formula & symmetry & case & functional & remark & result & experiment \\
\hline
lithium zinc antimonide & Pmmn, No. 59 & Ge dopant on a Sb site (Ge$_{\mathrm{Sb}}$), biaxial ε$_{∥}$ = +0.5% on (100), 12.5% Ge & GGA-PBE & - & density of electronic states g(E) within roughly 0.4 eV on either side of the Fermi level 0.159 states/eV per atom & - \\
Cd$_{8}$Au$_{5}$ & I$\bar{4}$3m, No. 217 & Ag dopant on an Au site (Ag$_{\mathrm{Au}}$) (13-fold site), site fraction 1/10 & GGA-PBE & doubtful & density of electronic states g(E) within roughly 0.4 eV on either side of the Fermi level 0.226 states/eV per atom & - \\
W$_{7}$TaN$_{8}$ & Pm, No. 6 & neutral N vacancy (V$_{\mathrm{N}}$) (site 8 of 8), 32-atom simulation cell & AM05 & - & density of electronic states g(E) within roughly 0.4 eV on either side of the Fermi level 0.423 states/eV per atom & - \\
Ga$_{4}$C & R$\bar{3}$m, No. 166 & - & PBE+D3 & - & density of electronic states g(E) within roughly 0.4 eV on either side of the Fermi level 0.298 states/eV per atom & - \\
fcc iridium & - & neutral C interstitial defect (C$_{\mathrm{i}}$), 27-atom simulation cell & GGA-PBEsol & - & density of electronic states g(E) within roughly 0.4 eV on either side of the Fermi level 0.898 states/eV per atom & - \\
GaAg$_{2}$Li & Fm$\bar{3}$m, No. 225 & Si dopant on a Ga site (Si$_{\mathrm{Ga}}$), site fraction 1/8 & vdW-DF & - & density of electronic states g(E) within roughly 0.4 eV on either side of the Fermi level 0.265 states/eV per atom & - \\
CuO & P42/mmc & Cl substituting for O, under +1% of biaxial strain in the (001) plane, 25% Cl & revPBE+D3(BJ) & - & density of electronic states g(E) within roughly 0.4 eV on either side of the Fermi level 0.615 states/eV per atom & - \\
TaRuCoAl & P4mm & Au substituting for Ru, 1 in 8 & r2SCAN+rVV10 & - & density of electronic states g(E) within roughly 0.4 eV on either side of the Fermi level 0.589 states/eV per atom & - \\
Si4GeC3 & P-43m & neutral Ge vacancy, 32-atom cell & RPBE & doubtful & density of electronic states g(E) within roughly 0.4 eV on either side of the Fermi level 0.158 states/eV per atom & - \\
TiSTe & P3m1, No. 156 & neutral Te antisite on the Ti site (Te$_{\mathrm{Ti}}$), 27-atom simulation cell & PBE+D3(BJ) & - & density of electronic states g(E) within roughly 0.4 eV on either side of the Fermi level 0.447 states/eV per atom & - \\
Ni$_{7}$Pt$_{5}$Fe$_{4}$ & Cmm2, No. 35 & - & vdW-DF-cx & - & density of electronic states g(E) within roughly 0.4 eV on either side of the Fermi level 0.936 states/eV per atom; degree of spin polarisation around E$_{F}$ -48.00 %; largest single-site spin moment (m$_{max}$) 3.081 μB & - \\
Sn2Ge5Si & P3m1 & P substituting for Ge (site 1 of 5), 20% P & AM05 & - & density of electronic states g(E) within roughly 0.4 eV on either side of the Fermi level 0.339 states/eV per atom & - \\
Sr5Si2Se & P4/mmm & La substituting for Sr (4-fold site), 10% La & WC & - & density of electronic states g(E) within roughly 0.4 eV on either side of the Fermi level 0.498 states/eV per atom & - \\
ZnCuO$_{2}$ & R3m, No. 160 & In dopant on a Zn site (In$_{\mathrm{Zn}}$), doped with 25% indium & GGA-PBEsol & - & density of electronic states g(E) within roughly 0.4 eV on either side of the Fermi level 0.493 states/eV per atom & - \\
diiron arsenide & P4/nmm, No. 129 & - & GGA-PBEsol & - & density of electronic states g(E) within roughly 0.4 eV on either side of the Fermi level 0.998 states/eV per atom; degree of spin polarisation around E$_{F}$ -54.14 %; largest single-site spin moment (m$_{max}$) 2.174 μB & ordered moment 1.28 μB (for Fe, 290 K, Fe I site) \\
tantalum(III) nitride & P$\bar{6}$2m, No. 189 & - & GGA-PBEsol & - & density of electronic states g(E) within roughly 0.4 eV on either side of the Fermi level 0.106 states/eV per atom & - \\